Calculated properties

ZrSn3Se3S5 [P1] / r2SCAN+D3(BJ) / density: 4.810 g/cm³ / mean distance to the nearest neighbour: 2.582 Å / lattice constant a: 6.069 Å / lattice constant b: 7.443 Å / lattice constant c: 7.446 Å / mean distance from Se to its 3 nearest neighbours: 2.701 Å
In4Al2P3As3 [Cm, monoclinic] / GGA-PBE / density: 4.441 g/cm³ / mean distance to the nearest neighbour: 2.502 Å / lattice constant a: 21.77 Å / lattice constant b: 4.183 Å / lattice constant c: 7.234 Å / β of the conventional cell: 109.4 °
MgCo6Si6 [P6/mmm, hexagonal] / GGA-PBEsol / density: 6.032 g/cm³ / mean distance to the nearest neighbour: 2.338 Å / lattice constant a: 4.846 Å / lattice constant c: 7.398 Å / mean distance from Si to its 6 nearest neighbours: 2.375 Å
MgCdAl2In2S8 [Imm2, orthorhombic] / r²SCAN / density: 3.826 g/cm³ / mean distance to the nearest neighbour: 2.469 Å / lattice constant a: 7.367 Å / lattice constant b: 7.517 Å / lattice constant c: 10.61 Å / mean distance from In to its 6 nearest neighbours: 2.604 Å
SnGeO4 [Pmn21, orthorhombic] / GGA-PBEsol / density: 6.548 g/cm³ / mean distance to the nearest neighbour: 1.941 Å / lattice constant a: 3.066 Å / lattice constant b: 9.231 Å / lattice constant c: 4.576 Å / mean distance from Ge to its 6 nearest neighbours: 1.928 Å
Hf3Nb5C8 [Amm2] / r²SCAN / density: 9.761 g/cm³ / mean distance to the nearest neighbour: 2.251 Å / lattice constant a: 4.531 Å / lattice constant b: 6.413 Å / lattice constant c: 12.84 Å / mean distance from C to its 6 nearest neighbours: 2.267 Å
Sc2FeCoRh2 [C2/m, monoclinic] / GGA-PBE / density: 7.430 g/cm³ / mean distance to the nearest neighbour: 2.583 Å / mean distance from Fe to its 6 nearest neighbours: 2.471 Å / mean distance from Co to its 6 nearest neighbours: 2.511 Å
VMoWNbO8 [Pmmm, orthorhombic] / r²SCAN (remark: doubtful) / density: 6.978 g/cm³ / mean distance to the nearest neighbour: 1.965 Å / lattice constant a: 2.792 Å / lattice constant b: 6.813 Å / lattice constant c: 6.899 Å / mean distance from W to its 6 nearest neighbours: 1.997 Å
ThHfPd6 [P63/mmc] / r²SCAN / density: 12.70 g/cm³ / mean distance to the nearest neighbour: 2.825 Å / lattice constant a: 5.751 Å / lattice constant c: 9.580 Å / mean distance from Th to its 12 nearest neighbours: 2.917 Å / mean distance from Hf to its 12 nearest neighbours: 2.895 Å
Ag2AuIn [F222, orthorhombic] / GGA-PBEsol / density: 12.34 g/cm³ / mean distance to the nearest neighbour: 2.914 Å / mean distance from Au to its 12 nearest neighbours: 2.928 Å / mean distance from Ag to its 12 nearest neighbours: 2.928 Å
In3GaAl4P6As2 [Cm, monoclinic] / GGA-PBE / density: 3.792 g/cm³ / mean distance to the nearest neighbour: 2.436 Å / lattice constant a: 14.01 Å / lattice constant b: 8.109 Å / lattice constant c: 8.090 Å / β of the conventional cell: 125.2 °
Cs2TlInF6 [Fm-3m, cubic] / LDA / density: 5.953 g/cm³ / mean distance to the nearest neighbour: 2.346 Å / lattice constant a: 9.205 Å / mean distance from Tl to its 6 nearest neighbours: 2.547 Å / mean distance from In to its 6 nearest neighbours: 2.056 Å